| formula | symmetry | functional | volume [Å³ per atom] |
|---|---|---|---|
| NbCoPb | F-43m | PBE | 18.7 |